crystal; symmetry; case; method; remark; result
HfO2; -; recoiling Hf atom, m-phase (baddeleyite), a < b < c, β = 99°, 7 oxygen neighbours, supercell of 192 atoms at 0 K, launched along [-1 0.71 -0.52], 22° from pointing at a bonded neighbour, closest approach of the path line 0.8 Å to the O atom 4.9 Å ahead, single 32.6 eV recoil event; r2SCAN molecular dynamics; -; "kinetic energy of the primary knock-on atom at 92.64 fs 1.24 eV; kinetic energy of the primary knock-on atom at 139.06 fs 0.26 eV; kinetic energy of the primary knock-on atom at 205.8 fs 0.16 eV; kinetic energy of the primary knock-on atom at 310.79 fs 1.01 eV; kinetic energy of the primary knock-on atom at 464.54 fs 1.41 eV; kinetic energy of the primary knock-on atom at 697.03 fs 0.02 eV"
molecular O2 interstitial defect in amorphous InZnO (In/Zn = 1/5); -; at a site beside a void where it rests at charge 0 as a triplet O2 molecule, O–Zn bonds of 2.26 Å and 2.24 Å, Fermi level at the conduction band minimum, against O2 gas; HSE06 (relaxed in HSE06); "a learned potential made the glass; not checked against measurements, and a related check on crystals missed; without dispersion; one site in one model"; "energy of formation for charge state -1 0.33 eV; energy of formation for charge state -2 0.06 eV"
amorphous form of In2O3; -; "In atom (with a share of the trapped electrons; neighbours O at 2.14, 2.18, 2.19 and 2.24 Å; nearest metal In at 3.04 Å; 4.88 Å from the defect) at interstitial H (charge -1; as a hydroxyl; nearest metals In at 2.3 Å, In at 2.7 Å, In at 2.7 Å, In at 2.8 Å and In at 3.1 Å)"; LAK ΔSCF on r2SCAN geometries; "not checked against measurements; a learned potential made the glass; it may ionize in a larger cell; metals trap two of the electrons, and in HSE06 such forms are almost never as stable as charge +1; includes a lasting rearrangement of the glass; without the cell's charged background, about 0.2 eV higher per unit of positive charge"; ΔEB(In 3d) with respect to the pristine-film In average -0.41 eV
α-cristobalite SiO2(101) surface with 4.9 single silanol groups per nm²; -; Sn atom (bonded to 2 Cl, and to O of the surface) of intact adsorbed SnCl2, coverage = 0.61/nm2; HSE06 ΔSCF on r2SCAN+rVV10 geometries; "its lab check passed, but had no case like this; its calibration, in a metal, may not carry over"; Sn 3d5/2 binding energy (referenced to the vacuum level of the adsorbate-free surface, calibrated to one measured line) 493.30 eV
m-ZrO2; -; Sr replacing Zr (Sr_{Zr}), net spin moment: 0 μB for charge 0, 1 μB for charge -1, metastable defect configuration for charge -1; DD-r2SCAN; "one charge is never the lowest (negative U); the host also self-traps holes; such values missed their lab check"; vertical valence-band-to-defect transition energy, initial charge 0 5.86 eV
the Si vacancy on Ru/Si-terminated Pnma Ru2Si(100); -; ideal cut, lowest-energy termination; DFT-PBEsol; "not checked against measurements; its lowest form is Ru vacancy plus Ru on Si's site; a lower form of the defect may exist; may depend on the cell's size; this ideal face wouldn't be stable in equilibrium"; E_form^eff (T = 300 °C, vs. bulk crystal at exact stoichiometry) 1.34 eV
grain boundary diffusion of Sb along the Σ5 (210)[001] symmetric tilt grain boundary in fcc Ir; -; -; RPBE; the same calculation in r2SCAN missed its lab check; ΔE_seg (reference: most stable solute site in bulk Ir, negative = segregation favored) -1.17 eV
process HF + SiF3(Si(GeH3)(SiH3)2) → SiF4 + SiH(GeH3)(SiH3)2 in the aqueous phase; -; 1 molar in pure water, molecules treated as undissociated, explicit solvent omitted; LC-ωPBE-D3(BJ)/SMD//B3LYP-D4; "checked against only a few measurements; the continuum hydrates HF too weakly"; reaction free energy at 25 °C -99.7 kJ mol⁻¹
reaction RhCp(CO)2* → RhCp(CO)* + CO* on Rh(211) precovered with 11.2 H per nm²; -; 1.78 nm² of surface per periodic cell; optB88-vdW//rev-vdW-DF2; the same calculation in rev-vdW-DF2 missed its lab check on clean surfaces' barriers; "apparent activation energy relative to the gas-phase reactant -3.16 eV; coverage-induced shift of the transition-state energy from its clean-surface value, both relative to the gas phase 1.32 eV"
Hf(cyclo[CCHCHCHCH])Cp(NH) adsorbed on Hf/N-terminated HfN(100); -; -; r2SCAN+rVV10//rev-vdW-DF2; the same calculation in rev-vdW-DF2 missed its lab check; formation energy relative to Hf(s), CH4(g), NH3(g) and H2(g) 7.51 eV
clean (001) surface of GaAs in the c(4×4)β structure; -; reaction Sb(CH3)3(g) → Sb(CH3)2* + CH3* (dissociative adsorption) at the two atoms of one dimer (bare As and bare As), mid-block dimer, 1.28 nm² periodic cell; r2SCAN+rVV10; "not checked against measurements; one fragment hasn't reached its own site; other bonds change too"; energy of reaction, from isolated reactants to product 0.30 eV
α-Bi2Se3; -; interstitial Ni (Ni_{i}); DFT-HSE06; "a lower state may be missing; this method missed its lab check on levels"; ZPL energy for hole capture by the +1 charge state 0.64 eV
Ru at the Σ5 (310)[001] symmetric tilt grain boundary in bcc W; -; substituting for W, 6.3 solute atoms per nm²; PBEsol + Landauer transport; "the same calculation in r2SCAN missed its lab check on pure metals' clean boundaries; the solute changed the boundary's structure; the functionals differ widely on the added resistance; may not be converged"; "added area-specific resistance vs. the undoped boundary 0.070 fΩ m²; Sharvin-corrected specific resistance 1.10 fΩ m²; average electron reflection coefficient 51.2 %; Landauer conductance divided by cross-sectional area 0.4642 ×10¹⁵ S/m²"
rhombohedral ordered PbZr0.5Ti0.5O3; R3m; Cd replacing Pb (Cd_{Pb}), 3a site, CN = 9 (O), d_avg = 2.77 Å; DD-RSH-CAM; this charge state isn't settled; "nearest-neighbour distance dNN of Cd (neighbour: O), charge +4 2.28 Å; Cd displacement from the ideal lattice site, charge state +4 0.50 Å; nearest-neighbour distance dNN of Cd (neighbour: O), charge +3 2.27 Å; Cd displacement from the ideal lattice site, charge state +3 0.57 Å; nearest-neighbour distance dNN of Cd (neighbour: O), charge +2 2.27 Å; Cd displacement from the ideal lattice site, charge state +2 0.43 Å"
Cu(vtms) adsorbed on Al/Cu-terminated η2-CuAl(001) (axes b < c < a); -; vtms: vinyltrimethylsilane, SiC5H12; rev-vdW-DF2; -; "d(Cu_ads–Al_surf), shortest 2.40 Å; shortest bond between an Cu atom of the adsorbate and an Cu atom of the surface 2.49 Å; d(C_ads–Al_surf), shortest 2.19 Å; d_max(Cu-C) within the adsorbate 2.21 Å; d_C–C of the adsorbed species 1.53 Å; d_max(C-Si) within the adsorbate 1.89 Å"
the reaction MoO2(acac)2* → MoO(acac)2* + O* on Mo(110) precovered with 4.6 NH per nm²; -; 1.75 nm² cell, acac: acetylacetonate; harmonic transition-state theory on rev-vdW-DF2; "this method missed its lab check on clean surfaces' barriers; the barrier may be too high, as the path starts above the reactants' lowest state; the layer rearranges into a higher form than its reference, and a lower one may exist; may be too fast, as any rise to the separated fragments isn't counted"; "lg(k_fwd/s⁻¹) at 200 °C 7.2; lg(k_fwd/s⁻¹) at 300 °C 8.3; lg(k_fwd/s⁻¹) at 400 °C 9.1; common logarithm of the reaction probability per surface collision from the gas phase at 300 °C, layer blocking not included 0.0"
Ge(111), with one H on each top Ge atom, after replacing 4.8 H per nm² by Br; -; 1.25 nm² cell; r2SCAN+rVV10; -; broken back-bond count per simulation cell 0
3C-SiC (F-43m) with Se on 6.25% of the C sites (3.0×10²¹ cm⁻³); -; periodic array of neutral dopants, at the undoped r2SCAN lattice, no spin-orbit coupling; HSE06 on r2SCAN geometries; not checked against measurements; "carrier group velocity at the Fermi surface divided by that of the pristine host band, corrected for the array's zone folding 1.06; retained spectral weight (unfolded band, Fermi surface) 75 %; contribution of selenium orbitals to the band on the Fermi surface (FS) 5.1 %; projected weight of the undoped band on the atom to be replaced, at the Fermi surface 1.4 %"
hafnon (HfSiO4); -; Si–Si complex (Si_{Hf}–Si_{Hf}), charge +1, spin 1/2, about C1 symmetry, nucleus: Si with 4 O at 1.61 to 1.70 Å, 1.7 Å from the atom with the most spin; DD-PBE0 on HSE06 geometries; -; spin density integrated over the atom's Voronoi cell -0.004 electrons
anatase-type TiO2 containing 1 interstitial H and 1 Ti-site Bi for every 16 formula units; -; Pm-symmetry configuration, lowest in energy of those found, stress σ = 0; r2SCAN+rVV10; not checked against measurements; "mean bond distance around Ti 1.941 Å; ECoN(Ti) 5.7; mean bond distance around Bi 2.267 Å; ECoN(Bi) 5.8; mean bond distance around H 0.972 Å; ECoN(H) 1"
single Sc atom on S-deficient freestanding monolayer 1T-HfS2, with a closest pair of S atoms removed from the top and bottom surfaces; -; -; rev-vdW-DF2 on r2SCAN+rVV10 geometries; "the same calculation in r2SCAN+rVV10 missed its lab check; a site away from the opening is lower"; "binding energy at the most stable site, relative to the free atom (positive = bound) 4.60 eV; energy change from an adatom on the pristine sheet to the most stable site -0.20 eV"
substitutional Li on the Ni site in amorphous Ni50Ta50; -; site average; DFT-r2SCAN; "not checked against measurements; a learned potential made the glass; only 2 sites gave a value"; substitution energy with bulk Li and bulk Ni as reference states 1.34 eV
wurtzite Al0.67Sc0.33N with 16.7% Y on the cation sublattice; -; (0001) epitaxial film, -3% biaxial strain, alloy modeled by one Al24Sc16Y8N48 SQS, polarization reversal of 48 formula units along the lowest path found without constraints; DFT-r2SCAN; not checked against measurements; polarisation switching barrier 55.3 meV per formula unit
N_O near the Al2O3/Al0.25Ga0.75N(0001) interface; -; interface 2, Al0.25Ga0.75N (000-1) (N face)/amorphous Al2O3, d = 1.7 Å into the Al2O3, site bonded to 3 Al atoms; DFT-HSE06; "one site in one model; a metastable level; this method missed its lab check; includes rebonding"; ΔQ = (Σ mi ΔR_i²)^½ between charge states +1 and 0 8.4 amu^½ Å
gaseous P(NH2); -; name: amidophosphorus; binary-encounter-Bethe (BEB) theory on G0W0 levels//ωB97X-D3(BJ); "not checked against measurements; a ground state's spin is unsure"; "total electron-impact ionization cross section Q_ion(8 eV) 0.0256 Å²; total electron-impact ionization cross section Q_ion(10 eV) 0.396 Å²; total electron-impact ionization cross section Q_ion(12 eV) 0.923 Å²; total electron-impact ionization cross section Q_ion(15 eV) 1.92 Å²; total electron-impact ionization cross section Q_ion(20 eV) 3.38 Å²; total electron-impact ionization cross section Q_ion(30 eV) 5.35 Å²"
tetragonal SrTiO3; I4/mcm; Hg replacing Ti (Hg_{Ti}), spin-polarized, total moment 1 μB at charge state -1 and 0 μB at charge state -2; DFT-HSE06; "one charge is never the lowest (negative U); depends on the cell's size; may include a distortion of the host itself; such energies were too low in their lab check"; "Eem^vert (e⁻ capture, initial q = -1) 1.28 eV; vertical electron photoionization energy of the defect in charge state -2 3.32 eV; vertical valence-band-to-defect transition energy, initial charge -1 2.07 eV"
amorphous indium gallium oxide with an atomic In:Ga ratio of 2:1; -; "In atom (neighbours O at 2.13, 2.16, 2.19, 2.22, 2.25 and 2.37 Å; nearest metal In at 3.26 Å; 2.53 Å from the defect) at interstitial H (charge +1; as a hydroxyl; nearest metals In at 2.5 Å, In at 2.7 Å, In at 2.7 Å, In at 2.8 Å and In at 2.9 Å)"; LAK on r2SCAN geometries; "such values missed their lab check, which had only other elements; a learned potential made the glass"; "¹¹⁵In nuclear quadrupole coupling constant (C_Q) 177 MHz; EFG tensor asymmetry 0.48"
aqueous W-O scission with F⁻ as the etching species (WO2(OH)-OWO2OH cluster for WO3); -; 1 explicit waters added, 1 mol/L etchant, incoming group attaches to the metal first; r2SCAN-D4/SMD//B3LYP-D4; "this method missed its lab check; includes the metal's uptake of water; the metal may hold too few waters; with so few waters the separated reactants lie too high, so the etchant seems too reactive; forms with a further bridge, which can be much lower, were left out"; "ΔGRC relative to isolated reactants (T = 25 °C) -74.1 kJ mol⁻¹; relative Gibbs energy of TS1 (W-F bond forming and H transfer, 25 °C, separated reactants taken as zero) -65.4 kJ mol⁻¹; relative Gibbs energy ΔG of the intermediate (bond uncleaved, incoming non-water group bound to the metal, 25 °C, separated reactants as zero) -109.4 kJ mol⁻¹; free energy of the product complex with respect to the isolated reactants at 25 °C -75.6 kJ mol⁻¹"
clean Si(001)-2×1; -; band of the scissor of SiH2 bonded to Cl and Ge (one mode per cell) at the reacting site after the step SiH3Cl(g) → SiH2Cl* + H* (at neighbouring atoms of two dimers in one row (bare Si and bare Ge)), 2.4 nm² cell; rev-vdW-DF2; the product may have lower forms; harmonic vibrational wavenumber ν̃ 897 1/cm
HfO2/SiO2 on (001) Si0.5Ge0.5 coherently strained to silicon; -; "O atom (bonded to 2 Si at 1.65 to 1.66 Å with an angle of 142°; 2.1 Å from the defect's centre; 0.1 Å into the Si0.5Ge0.5 from the Si0.5Ge0.5/SiO2 interface at the channel's upper face) at a Si dangling bond (backed by one Ge, one O and one Si) with added F (charge 0; 0.2 Å into the Si0.5Ge0.5 from the Si0.5Ge0.5/SiO2 interface at the channel's upper face) in a stack"; r2SCAN ΔSCF on HSE06 geometries; "atoms' shifts narrowly missed their lab check; one small model of the interface; the alloy is an ordered stand-in; includes this model's interface dipole"; EB(O 1s) − mean EB(O 1s, interior of defect-free a-SiO2 on the upper channel face) -0.84 eV
elementary step CNH2* + * → CNH* + H* on Pt(111); -; -; r2SCAN+rVV10//rev-vdW-DF2; the same calculation in rev-vdW-DF2 missed its lab check; barrier height from the adsorbed reactant to the transition state 1.39 eV
a shorted capacitor of polar (Pca21) ZrO2 (001) between Ti-ended TiN(111) electrodes; -; 8 cation planes thick, rock-salt TiN strained to fit the film, abrupt single-domain model, polarization counted from cubic fluorite, with 1/2 O added and 1/2 H added for each outermost cation at its top interface, at the bottom electrode; RPBE on r2SCAN+rVV10 geometries; "the same calculation in r2SCAN+rVV10 missed its lab check; a band edge is near the Fermi level in r2SCAN+rVV10, so carriers may spill into the film; electrons in the film probably pin an interface's barrier; includes any change in the interface's bonding"; change in electron Schottky barrier height on polarization reversal (P away from minus toward the electrode) 0.56 eV